Computed values

Crystal & Space group & Theory & Magnetization M [μB per atom] \\
\hline
CdGaON & Pca21 & r2SCAN & 0.00 \\